crystal & case & functional & r(Si–F) (newly formed bond, product) [Å] \\
\hline
α-quartz SiO2(10-10) with 7.6 vicinal silanols per nm² & etch step (*O)3Si(OH) + HF(g) + HF(g) → (*O)3SiF + HF(g) + H2O(g) (HF replacing OH, with a second HF as the proton's relay), lateral cell size: 1.31 nm² & r2SCAN+rVV10 & 1.58 \\